Simulation summary

crystal  space group  system  theory  result
orthorhombic CoF4Na  Cmmm  (010) face, 7.1 Å thick film  DFT-PBEsol  mean nearest-neighbor separation 1.962 Å; vertical distance between the film's topmost and bottommost nuclei 6.344 Å; smallest interatomic separation 1.840 Å
orthorhombic Ca2GaSn  Amm2  (010) face, 4.5 Å thick film  DFT-PBEsol  mean nearest-neighbor separation 2.834 Å; vertical distance between the film's topmost and bottommost nuclei 3.579 Å; smallest interatomic separation 2.665 Å
CdZnO2  P3m1  (11-20) surface, 6.8 Å film  DFT-PBEsol  mean nearest-neighbor separation 1.965 Å; vertical distance between the film's topmost and bottommost nuclei 5.429 Å; smallest interatomic separation 1.864 Å
ordered MoSe0.5S1.5  -  ultrathin sheet  DFT (LDA)  mean nearest-neighbor separation 2.393 Å; vertical distance between the top and bottom atoms 3.254 Å; a-axis lattice constant 3.147 Å; b lattice parameter 5.445 Å; average distance d_avg from S to the 3 nearest atoms 2.376 Å; average distance d_avg from Se to the 3 nearest atoms 2.497 Å
orthorhombic Bi3Lu3NiPt2  Imm2  (010) face, 20.6 Å thick film  DFT-PBEsol  mean nearest-neighbor separation 2.744 Å; vertical distance between the film's topmost and bottommost nuclei 18.64 Å; smallest interatomic separation 2.622 Å
m-HfO2  -  (010) face, 7.7 Å thick film  DFT-PBEsol  mean nearest-neighbor separation 2.014 Å; vertical distance between the film's topmost and bottommost nuclei 6.756 Å; smallest interatomic separation 1.921 Å
LiNbO3-type LiO3Ta  -  (11-20) face, 5.1 Å thick film  DFT-PBEsol  mean nearest-neighbor separation 1.865 Å; vertical distance between the film's topmost and bottommost nuclei 4.776 Å; smallest interatomic separation 1.809 Å
tetragonal F2Sn  -  (001) face, 6.1 Å thick film  DFT-PBEsol  mean nearest-neighbor separation 2.130 Å; vertical distance between the film's topmost and bottommost nuclei 4.305 Å; smallest interatomic separation 2.060 Å